Computed values

## SrTa2O6 [C2/m]
PET-OMat-S (machine-learned potential) results
orientation-averaged phonon thermal conductivity at 300 K: 6.001 W m-1 K-1
orientation-averaged phonon thermal conductivity at 300 K for isotopically pure material: 6.010 W m-1 K-1

## ScInN2 [Pmmn], at 4 GPa
PET-OMAD-S (machine-learned potential) results
orientation-averaged phonon thermal conductivity at 300 K: 12.42 W m-1 K-1
orientation-averaged phonon thermal conductivity at 300 K for isotopically pure material: 12.43 W m-1 K-1

## Al2BAs3 [P3m1], at 3 GPa
PET-OMat-S (machine-learned potential) results
orientation-averaged phonon thermal conductivity at 300 K: 32.01 W m-1 K-1
basal-plane (⊥ c) lattice thermal conductivity at T = 300 K: 34.89 W m-1 K-1
κ_L along the c axis at 300 K: 26.24 W m-1 K-1
orientation-averaged phonon thermal conductivity at 300 K for isotopically pure material: 32.18 W m-1 K-1

## antifluorite disodium oxide
PET-MAD-S 1.6+D3(BJ) (machine-learned potential) results
orientation-averaged phonon thermal conductivity at 300 K: 11.20 W m-1 K-1
orientation-averaged phonon thermal conductivity at 300 K for isotopically pure material: 11.21 W m-1 K-1

## monoclinic hafnium dioxide [P21/c]
PET-OMAD-S (machine-learned potential) results
orientation-averaged phonon thermal conductivity at 300 K: 11.43 W m-1 K-1
orientation-averaged phonon thermal conductivity at 300 K for isotopically pure material: 11.47 W m-1 K-1
lab value: thermal conductivity = 1.14 W/(m K) (monoclinic)

## ordered Mg0.5Zn0.5Se [P-4m2], at 4 GPa
DFT-r2SCAN results
orientation-averaged phonon thermal conductivity at 300 K: 14.11 W m-1 K-1
basal-plane (⊥ c) lattice thermal conductivity at T = 300 K: 15.22 W m-1 K-1
κ_L along the c axis at 300 K: 11.91 W m-1 K-1
orientation-averaged phonon thermal conductivity at 300 K for isotopically pure material: 14.84 W m-1 K-1

## silicon carbide [Pmm2]
PET-MAD-S 1.6 (machine-learned potential) results
orientation-averaged phonon thermal conductivity at 300 K: 204.5 W m-1 K-1
orientation-averaged phonon thermal conductivity at 300 K for isotopically pure material: 219.1 W m-1 K-1
lab value: SiC (α, P63mc): thermal conductivity = 490 W/(m K) (300 K)

## Sn2ZrBa3O9 [P-3m1]
DFT-PBEsol results
remark: doubtful: two programs disagree under PBEsol
orientation-averaged phonon thermal conductivity at 300 K: 4.746 W m-1 K-1
basal-plane (⊥ c) lattice thermal conductivity at T = 300 K: 4.842 W m-1 K-1
κ_L along the c axis at 300 K: 4.552 W m-1 K-1
orientation-averaged phonon thermal conductivity at 300 K for isotopically pure material: 4.771 W m-1 K-1